First-principles data

Formula; Space group; Case; Theory; Formation energy [eV/atom]; measured
Ti6Co7Al16; Fm-3m; -; DFT (r2SCAN); -0.49; -
hexagonal Al₃BC; P6₃/mmc; -; DFT (r2SCAN); -0.03; -
monoclinic CaBiMgTaO₆; P2₁; -; DFT (r2SCAN); -2.74; -
rock-salt MgSe; -; -; DFT (r2SCAN); -1.46; formation enthalpy = -272 kJ/mol (NaCl type (B1), 298 K)
monoclinic Ni₂₆Pt₅AuGe₂₉Si₂B; Pm; -; DFT (r2SCAN); -0.27; -
monoclinic La(O₂)F; P2₁/m; NM calculation; DFT (r2SCAN); -2.99; -
PdSiO3; Pmma; -; HSE06+D3; -1.81; -
tetragonal ordered Mg₀.₂Hg₀.₈Se₀.₂S₀.₈; I4̄; -; r2SCAN+rVV10; -0.48; -
orthorhombic AcRh₂Ge; Cmcm; NM calculation; DFT (r2SCAN); -0.68; -
Rb4Sc15S21; Cm; -; DFT (r2SCAN); -2.08; -
rock-salt ZrO; -; -; DFT (r2SCAN); -2.44; -
triclinic Mg₂₃SnN₁₆; P1; -; r2SCANh; -0.83; -
orthorhombic YTh₂GeSi₄; Fdd2; -; hybrid DFT (HSE06); -0.73; -
orthorhombic Hf₄Nb₈TlSi₁₂Sb₈Te₄; Cmmm; -; r2SCAN+rVV10; -0.57; -
Mn2Ni3Al5; C2/m; -; DFT (r2SCAN); -0.46; -
RbNaCa2Re2O10; P4/nmm; -; DFT (r2SCAN); -2.33; -
hexagonal AcSi₂; P6/mmm; -; DFT (PBEsol); -0.60; -
Mg6Zn7SnTe7Se7; R3; -; HSEsol; -0.88; -
ZnH4As2O8; Fdd2; -; DFT (r2SCAN); -1.23; -
trigonal Ba₇AgGa₅Se₁₅; P31c; -; r2SCAN+rVV10; -1.58; -
cubic Ni₆ZnAl; Fm3̄m; -; DFT (r2SCAN); -0.26; -
tetragonal TaW₄Pb; P4/nmm; -; DFT (r2SCAN); 0.12; -
tetragonal Ba₄Sn₂RuO₁₀; I4/mmm; -; DFT (r2SCAN); -2.38; -
hexagonal BaHg₆In₁₄Se₁₄; P6̄; -; r2SCAN+rVV10; -0.53; -
orthorhombic CsSnCl₃; Pna2₁; -; r2SCAN+rVV10; -1.71; -
Zr4TiC5; R-3m; -; DFT (r2SCAN); -0.96; -
tetragonal LiLaYTiO₅Cl; P4/nmm; -; r2SCAN+rVV10; -3.40; -
SrNi2Pt3; P6/mmm; -; DFT (r2SCAN); -0.51; -
Zr18O4N17; C2/m; -; DFT (r2SCAN); -2.13; -
monoclinic ordered Ge₀.₇₅Si₀.₂₅O₂; C2/m; -; DFT (r2SCAN); -2.07; -
monoclinic Ta₁₁Pd₂₀Hg₈; Cm; -; r2SCAN+rVV10; -0.34; -
tetragonal Nb₅WPb₂; P4mm; -; DFT (r2SCAN); 0.13; -